- rhombohedral PtIrO₂ [R3̄m, No. 166]: SCAN density 14.20 g/cm³, states at Fermi level 0.10 per eV per atom
- orthorhombic TaReB [Ima2, No. 46]: r²SCAN net magnetic moment 0.00 μB per atom
- cubic NiCu₃ [Pm3̄m, No. 221]: r²SCAN density 9.30 g/cm³, energy above competing phases 32 meV/atom, cohesive energy 4.05 eV/atom, states at Fermi level 0.47 per eV per atom
- Ti3Sn2O10 [Cmm2]: HSE06 volume 11.0 Å³ per atom
- orthorhombic RaSrGe [Pnma, No. 62]: r2SCAN, harmonic lowest optical phonon at Γ (negative if imaginary) by r2SCAN 35 cm⁻¹, highest phonon at Γ without the LO shift by r2SCAN 133 cm⁻¹, lowest phonon among the waves that double the cell (negative if imaginary) by r2SCAN 24 cm⁻¹, most imaginary phonon (negative, or 0 if there is none) by r2SCAN 0 cm⁻¹, top of the phonon spectrum by r2SCAN 148 cm⁻¹, mean phonon frequency by r2SCAN 84 cm⁻¹
- monoclinic La₂GaAlO₆ [P2₁/c, No. 14]: HSE06 net magnetic moment 0.00 μB per atom
- cubic Ba₂CeTcO₆ [Fm3̄m, No. 225]: GGA-PBEsol bulk modulus 151 GPa
- tetragonal ZnBe₂Te₃ [I4̄m2, No. 119]: r²SCAN density 5.26 g/cm³, energy above competing phases 18 meV/atom, cohesive energy 3.13 eV/atom